Calculations on cubic stannous telluride (-2.4% uniaxial deformation along [001], cell otherwise fixed) with OFR2 yield an energy relative to the unstrained cell of 7.619 meV/atom and a uniaxial stress, positive in tension of -3.573 GPa. With DFT-PBEsol, we obtain for CuLaBaS₂Se (space group Cmcm) (biaxial ε∥ = +1.5%, (100) plane) an energy relative to the unstrained cell of 2.667 meV/atom and a mean in-plane stress, positive in tension of 1.231 GPa. Calculations on CuPt₃Ge₆ (space group R3̄m) (+3% uniaxial deformation along [0001], cell otherwise fixed) with MACE-MPA-0 (machine-learned potential) yield an energy relative to the unstrained cell of 8.928 meV/atom and a uniaxial stress, positive in tension of 5.051 GPa. Calculations on ordered Fe₂Si₁.₅Ge₁.₅ (space group C222) (uniaxial strain ∥ [001]: -1.5%) with CHGNet 0.3.0+D3(BJ) (machine-learned potential) yield an energy relative to the unstrained cell of 1.075 meV/atom and a uniaxial stress, positive in tension of -1.849 GPa. Calculations on In3Al3Se2Te4 (space group Cm) (+0.5% biaxial strain in the (001) plane) with r2SCAN+D3(BJ) yield an energy relative to the unstrained cell of 0.239 meV/atom and a mean in-plane stress, positive in tension of 0.259 GPa. Calculations on MoTiW₂S₈ (space group P3m1) (biaxial ε∥ = +1.6%, (0001) plane) with DFT (LDA) yield an energy relative to the unstrained cell of 7.200 meV/atom and a mean in-plane stress, positive in tension of 4.377 GPa. With Buckingham (force field), we obtain for anatase TiO2 (space group I41/amd) (-2% biaxial strain in the (001) plane) an energy relative to the unstrained cell of 12.59 meV/atom and a mean in-plane stress, positive in tension of -9.021 GPa. Calculations on SrHOCl (space group P6₃mc) (biaxial ε∥ = +0.75%, (112̄0) plane) with DFT-PBEsol yield an energy relative to the unstrained cell of 0.298 meV/atom and a mean in-plane stress, positive in tension of 0.491 GPa. Calculations on VHf₂TiO₈ (space group C222) (biaxial ε∥ = -2%, (100) plane) with CHGNet 0.3.0 (machine-learned potential) yield an energy relative to the unstrained cell of 4.736 meV/atom and a mean in-plane stress, positive in tension of -2.935 GPa. With PET-MAD-S 1.6 (machine-learned potential), we obtain for Sc7Ge2Te2 (space group Imm2) (+1.5% uniaxial strain along [001], other dimensions held) an energy relative to the unstrained cell of 1.782 meV/atom and a uniaxial stress, positive in tension of 1.665 GPa. With DFT-PBEsol, we obtain for ordered RbCuS₀.₅Te₀.₅ (space group Amm2) (uniaxial strain ∥ [010]: +3%) an energy relative to the unstrained cell of 1.219 meV/atom and a uniaxial stress, positive in tension of 0.556 GPa. With SevenNet-l3i5 (machine-learned potential), we obtain for YGeTaO₆ (space group P312) (biaxial ε∥ = -2%, (0001) plane) an energy relative to the unstrained cell of 9.982 meV/atom and a mean in-plane stress, positive in tension of -6.394 GPa. With r2SCAN+D3(BJ), we obtain for Ti₂TaSe₄Te₂ (space group P3m1) (biaxial ε∥ = +1%, (0001) plane) an energy relative to the unstrained cell of 2.231 meV/atom and a mean in-plane stress, positive in tension of 1.467 GPa. With EAM (force field), we obtain for Co₂Ta (space group Fd3̄m) (biaxial ε∥ = +0.75%, (001) plane) an energy relative to the unstrained cell of 1.090 meV/atom and a mean in-plane stress, positive in tension of 1.769 GPa. With PET-OMat-S (machine-learned potential), we obtain for Fe₃Ce₂LaGe₉ (space group Fmm2) ((001) plane strained biaxially by +1.5%, remaining dimensions unchanged) an energy relative to the unstrained cell of 5.694 meV/atom and a mean in-plane stress, positive in tension of 3.150 GPa. Calculations on Zr4N2O5 (space group I4cm) (+1% biaxial strain in the (110) plane) with r2SCAN+rVV10 yield an energy relative to the unstrained cell of 2.988 meV/atom and a mean in-plane stress, positive in tension of 3.942 GPa. Calculations on ordered Sc₃Te₀.₅Se₀.₅ (space group Amm2) (biaxial ε∥ = +3%, (001) plane) with DFT (r2SCAN) yield an energy relative to the unstrained cell of 18.61 meV/atom and a mean in-plane stress, positive in tension of 4.085 GPa. With DFT-PBEsol, we obtain for PbSi6CGe6 (space group Cm) (-0.5% biaxial strain in the (001) plane) an energy relative to the unstrained cell of 0.581 meV/atom and a mean in-plane stress, positive in tension of -0.880 GPa. With PET-OMat-S+D3(BJ) (machine-learned potential), we obtain for ordered In₀.₂₅Ga₀.₇₅N (space group R3m) (shear strain of +3% between the [0001] and [11̄00] directions) an energy relative to the unstrained cell of 2.678 meV/atom and a shear stress of 2.273 GPa. With PET-OMat-S (machine-learned potential), we obtain for SnBa₅S₆ (space group C2/m) (biaxial ε∥ = -3%, (100) plane) an energy relative to the unstrained cell of 13.09 meV/atom and a mean in-plane stress, positive in tension of -2.231 GPa. Calculations on ordered In₀.₅Ga₀.₂₅Al₀.₂₅Sb (space group Amm2) ((001) plane strained biaxially by +1%, remaining dimensions unchanged) with DFT (r2SCAN) yield an energy relative to the unstrained cell of 2.147 meV/atom and a mean in-plane stress, positive in tension of 1.059 GPa. Calculations on trigonal GST147 (shear strain of +4.5% between the [112̄0] and [11̄00] directions) with rev-vdW-DF2 yield an energy relative to the unstrained cell of 6.271 meV/atom and a shear stress of 1.411 GPa. With DFT-PBEsol, we obtain for BiIn₃Ag₁₂ (space group Im3̄m) (-3.6% uniaxial deformation along [001], cell otherwise fixed) an energy relative to the unstrained cell of 9.192 meV/atom and a uniaxial stress, positive in tension of -4.462 GPa. With Stillinger-Weber (force field), we obtain for 6H-zinc monosulfide (space group P6₃mc) (uniaxial strain ∥ [112̄0]: -3%) an energy relative to the unstrained cell of 4.879 meV/atom and a uniaxial stress, positive in tension of -3.093 GPa. With DFT-PBEsol, we obtain for AlScYLaO₆ (space group R3) (uniaxial strain ∥ [112̄0]: -1%) an energy relative to the unstrained cell of 0.916 meV/atom and a uniaxial stress, positive in tension of -2.241 GPa. Calculations on Ni₅PtFeMn (space group Amm2) (uniaxial strain ∥ [100]: +3%) with PET-OMat-S (machine-learned potential) yield an energy relative to the unstrained cell of 5.061 meV/atom and a uniaxial stress, positive in tension of 4.678 GPa. Calculations on ZnCd₅S₃Se₃ (space group P3m1) (biaxial ε∥ = -0.75%, (101̄0) plane) with Stillinger-Weber (force field) yield an energy relative to the unstrained cell of 1.111 meV/atom and a mean in-plane stress, positive in tension of -0.944 GPa. With AM05, we obtain for 2H-CuAlO2 (space group P63/mmc) (+0.5% biaxial strain in the (10-10) plane) an energy relative to the unstrained cell of 0.733 meV/atom and a mean in-plane stress, positive in tension of 2.311 GPa. With r2SCAN+rVV10, we obtain for SnClI (space group Pnma) (uniaxial strain ∥ [010]: -1%) an energy relative to the unstrained cell of 0.324 meV/atom and a uniaxial stress, positive in tension of -0.303 GPa. With PET-OMAD-S (machine-learned potential), we obtain for Ni2GeSi (space group P21/m) (-1% biaxial strain in the (001) plane) an energy relative to the unstrained cell of 1.892 meV/atom and a mean in-plane stress, positive in tension of -2.470 GPa. Calculations on TaV2MoO6 (space group R3) (-1.6% biaxial strain in the (0001) plane) with PET-OMat-S (machine-learned potential) (remark: doubtful: it relaxed to a cell whose proportions differ from the given one's by over 8%) yield an energy relative to the unstrained cell of 4.710 meV/atom and a mean in-plane stress, positive in tension of -3.911 GPa. With BEEF-vdW, we obtain for chalcopyrite zinc tin antimonide (+3% uniaxial deformation along [100], cell otherwise fixed) an energy relative to the unstrained cell of 4.943 meV/atom and a uniaxial stress, positive in tension of 1.609 GPa.